Simulation summary

| formula | symmetry | case | theory | result |
|---|---|---|---|---|
| MgHgZn2S4 | I-42m | (001) surface | r2SCAN | surface energy per unit area 0.7 J m-2 |
| Ca3Gd4NaNbO28Ta4Ti3 | No. 1 | - | r2SCAN | volume per atom 13 Å³ per atom |